gaseous C6F14 (name: perfluorohexane) was studied in PBE0-D3(BJ)//ωB97X-D3(BJ), where its vertical ionisation energy (VIE) equals 11.95 eV and its IP_ad equals 11.29 eV.

gaseous Si2Me6 (name: hexamethyldisilane) was studied in B2GP-PLYP-D3(BJ)//ωB97X-D3(BJ) (remark: not checked against measurements), where its vertical ionisation energy (VIE) equals 8.61 eV and its IP_ad equals 7.72 eV.

gaseous C2H5F (name: fluoroethane) was studied in r²SCAN-D4//ωB97X-D3(BJ) (remark: this method's mean absolute error is over its lab check's limit), where its vertical ionisation energy (VIE) equals 11.78 eV.

gaseous TeO (name: tellurium monoxide) was studied in CCSD(T)//ωB97X-D3(BJ) (remark: not checked against measurements), where its vertical ionisation energy (VIE) equals 9.07 eV, its IP_ad equals 9.15 eV, its electron affinity at the fixed neutral geometry equals 1.56 eV and its anion VDE equals 1.71 eV.

gaseous AuCl(PH3) (name: chloro(phosphine)gold) was studied in r²SCAN-D4//ωB97X-D3(BJ) (remark: not checked against measurements), where its vertical ionisation energy (VIE) equals 9.47 eV, its IP_ad equals 9.39 eV and its electron affinity at the fixed neutral geometry equals 0.33 eV.

gaseous HfHF (name: fluorohydridohafnium) was studied in r²SCAN-D4//ωB97X-D3(BJ) (remark: not checked against measurements), where its vertical ionisation energy (VIE) equals 7.41 eV, its IP_ad equals 7.11 eV, its electron affinity at the fixed neutral geometry equals 0.70 eV, its electron affinity E(optimized neutral) − E(optimized anion) equals 0.71 eV and its anion VDE equals 0.83 eV.

gaseous CClBr (name: bromochloromethylene) was studied in PBE0-D3(BJ)//ωB97X-D3(BJ), where its vertical ionisation energy (VIE) equals 9.62 eV and its IP_ad equals 8.79 eV.

Within r²SCAN-D4//ωB97X-D3(BJ), gaseous Ta(OH)2 (name: dihydroxotantalum) (remark: not checked against measurements; a ground state's spin is unsure) is found to have a vertical ionisation energy (VIE) of 7.11 eV, an IP_ad of 6.88 eV, an electron affinity at the fixed neutral geometry of 0.17 eV and an electron affinity E(optimized neutral) − E(optimized anion) of 0.28 eV.

gaseous Fe(CO)3(PH3) (name: tricarbonyl(phosphine)iron) was studied in r²SCAN-D4//ωB97X-D3(BJ) (remark: not checked against measurements; a ground state's spin is unsure), where its vertical ionisation energy (VIE) equals 7.78 eV, its IP_ad equals 7.08 eV and its electron affinity at the fixed neutral geometry equals 1.23 eV.

gaseous IrCl(NH2) (name: amidochloroiridium) was studied in B2GP-PLYP-D3(BJ)//ωB97X-D3(BJ) (remark: not checked against measurements; a ground state's spin is unsure; spin-contaminated), where its vertical ionisation energy (VIE) equals 9.15 eV, its IP_ad equals 8.68 eV, its electron affinity at the fixed neutral geometry equals 1.91 eV and its electron affinity E(optimized neutral) − E(optimized anion) equals 2.29 eV.

Within CCSD(T)//ωB97X-D3(BJ), gaseous BaI (name: barium monoiodide) (remark: not checked against measurements; the neutral has a lower form) is found to have a vertical ionisation energy (VIE) of 4.97 eV and an electron affinity E(optimized neutral) − E(optimized anion) of 1.20 eV.

Within CCSD(T)//ωB97X-D3(BJ), gaseous SbH2F (name: fluorodihydridoantimony) (remark: not checked against measurements) is found to have a vertical ionisation energy (VIE) of 10.28 eV, an adiabatic ionization energy (rearranged cation) of 9.36 eV, an electron affinity E(optimized neutral) − E(optimized anion) of 0.31 eV and an anion VDE of 1.80 eV.